- Ni₁₂Zn₃Ge (Im3̄m, cubic): BEEF-vdW (remark: doubtful: it includes the strain energy of another functional's geometry) enthalpy of mixing ΔH_mix from the Pm3̄m end members Ni₃Ge and Ni₃Zn 1.767 meV atom⁻¹